Simulation summary

TaNb2Mo3 (Amm2), (010) surface, 9.6 Å film | MS-B86bl | DOS within ~0.2 eV of E_F: 1.020 states/eV per atom
Ta₈Nb (I4/mmm, No. 139), (110) slab, film 13.9 angstroms in thickness | PBEsol | DOS within ~0.2 eV of E_F: 1.336 states/eV per atom